First-principles data

[DFT-PBE] Sn₅S₄Se (Immm), +1% (001) biaxial strain: energy relative to the unstrained cell = 1.514 meV/atom, mean in-plane stress, positive in tension = 0.974 GPa
[DFT-PBEsol] Ti₃Ta₃C₄Si₂ (P3m1), +1.6% (0001) biaxial strain: density of states within about 0.4 eV of the Fermi level = 0.376 states/eV per atom
[BLYP] MnFe (Pm3̄m): density of states within about 0.2 eV of the Fermi level = 1.148 states/eV per atom, mean Fermi velocity = 3.238 10⁵ m/s, spin polarisation near the Fermi level = 47.68 %, largest spin moment on one atom = 1.867 μB
[r2SCAN+D3(BJ)] GaAlP₂ (R3m): volume = 20.4 Å³ per atom
[DFT-PBEsol] CdMnS2 (P3m1) (remark: not the ground state): largest spin moment on one atom = 4.287 μB
[HSE06@PBE] Zn₂SSe (P3m1), +3% (0001) biaxial strain: computed band gap = 2.31 eV
[DFT-PBEsol] LiAgCl₂ (R3̄m), ε_[0001] = -1%, uniaxial: computed smallest direct gap = 2.898 eV
[PET-OMAD-S (machine-learned potential)] Ba2Hf2P3Cl3 (P-6m2): lowest optical phonon at the zone centre (negative if imaginary) = 11.78 cm⁻¹
[MACE-MPA-0 (machine-learned potential)] LiBiO3 (R-3): volume = 13.0 Å³ per atom
[DFT (r2SCAN)] C (Fd-3m), -2% biaxial strain in the (001) plane: mean electron effective mass = 0.37 electron masses [experiment: unstrained C (diamond, Fd-3m): electron mass = 0.386 m_e (single crystal, conductivity, time-resolved cyclotron resonance)]
[MACE-MPA-0 (machine-learned potential)] NaBiRu2O6 (P4mm): volume = 12.8 Å³ per atom
[MACE-MPA-0+D3(BJ) (machine-learned potential)] 1T-SnSe₂, +2% biaxial strain parallel to (0001), zero out-of-plane strain: lowest optical phonon at the zone centre (negative if imaginary) = 113.3 cm⁻¹
[PBE+D4] InS, ultrathin sheet: electron affinity = 4.76 eV
[DFT (r2SCAN)] TiAlO3 (R3c): density of states within about 0.2 eV of the Fermi level = 0.508 states/eV per atom, spin polarisation near the Fermi level = 100 %, largest spin moment on one atom = 0.928 μB
[DFT (r2SCAN)] In₂Al₃PAs₄ (Cm): formation energy = -0.53 eV per atom
[MEAM (force field)] AlN, uniaxially strained by -2.4% along [112̄0], zero transverse strain: energy relative to the unstrained cell = 6.543 meV/atom, uniaxial stress, positive in tension = -8.649 GPa